r2SCAN+rVV10 run on silicon (100)-(2×1) with a single chlorine on each dimer atom, etch step (*Si)2(*SiCl)GeCl + Cl2(g) → (*Si)2GeCl2 + *SiCl2 (Cl2 breaking the Ge-Si dimer bond; Ge in place of the reacting Si atom), 1.18 nm² cell (remark: not checked against measurements) finished: E_ads of the reactant prior to reaction (more negative = stronger binding) = -0.17 eV, product energy with respect to the separated reactants = -1.36 eV, reaction energy ΔE = E(product) − E(separated reactants), most favorable site found = -1.45 eV
HSE06-D3(BJ)//r2SCAN+rVV10 with a ωB97M-V cluster correction run on low-cristobalite SiO2(101) carrying 4.9 single silanol (≡Si–OH) sites per nm², etch step (*O)2SiF2 + H2S(g) → (*O)SiF2(SH) + *OH (H2S breaking the Si-O back bond; once the site has reacted with 1 HF), 1.63 nm² cell (remark: not checked against measurements) finished: E_ads = E(surface + reactant) − E(surface) − E(reactant) = -0.50 eV, energy of reaction (infinitely separated reactants to product) = 0.46 eV